Computed values

DFT (PBE) predicts that BaPdTe [F-43m] has a density of 6.70 g/cm³, an energy above competing phases of 197 meV/atom and a cohesive energy of 3.69 eV/atom.

DFT (PBE) predicts that BaTaF7 [R3] has a formation energy of -3.52 eV per atom.

DFT (r2SCAN) gives Tc3Ru [#194] a magnetic moment of 0.00 μB per atom.

r²SCAN+rVV10 gives TlBiO2 [#13] a magnetic moment of 0.00 μB per atom.

DFT (r2SCAN) predicts that Ba5O(O2)4 [#107] has a density of 5.62 g/cm³ and a cohesive energy of 4.72 eV/atom.

r²SCAN+U+rVV10 gives CaMnBr4 [Fdd2] a magnetic moment of 0.00 μB per atom.

DFT (r2SCAN) predicts that brannerite-type CuV2O6 [#12] has a volume of 11.0 Å³ per atom.

DFT (r2SCAN) predicts that PaPtSn [#216] has a volume of 24.8 Å³ per atom.

DFT (r2SCAN) gives K4LiMg3H12 [#229] a density of 1.60 g/cm³, a cohesive energy of 2.15 eV/atom and a states at Fermi level of 0.23 per eV per atom.

r²SCAN+rVV10 predicts that SrAgAs [#194] has a bulk modulus of 58 GPa.

DFT (r2SCAN) gives PaO2Cl [P21/c] a calculated band gap of 2.48 eV.

r²SCAN+rVV10 predicts that Fe3Se4Br [#31] has a volume of 22.8 Å³ per atom.